Computed values

DFT-r2SCAN predicts that Li2 Mg1 Se1 Si1 Te3 (Pc) has a cell volume per atom of 29 A^3/atom.